First-principles data

Calculations on N substituting for O at the 180° domain wall on (010) in ferroelectric orthorhombic (Pca2_1) HfO₂ (with the tetragonal pattern reversed and the polar layers in register, which is locally Pbca, at -2% biaxial strain across the polar axis, charge -1, defect at (0.25, 0.75, 0.25) of the non-polar parent's cell, 3-fold O site, one defect per 52 Å² of wall, wall moving with oxygen crossing the cation plane) with r2SCAN on r2SCAN+rVV10 geometries (remark: not checked against measurements; uncorrected for its images' field, which can attract the wall) yield an activation energy of the single wall step that crosses the defect, taken in the easier direction of 0.757 eV, an energy barrier for the domain wall to step through the defect in the harder direction of 0.793 eV, an overall energy barrier for the domain wall to pass the defect, easier direction of 0.797 eV and a ΔE_barrier for the DW to pass the defect, overall, harder direction of 0.829 eV.